Within r²SCAN, a neutral O vacancy in Zn3Ta2O8 (C2/c) (O-rich) is found to have a formation enthalpy of 5.16 eV.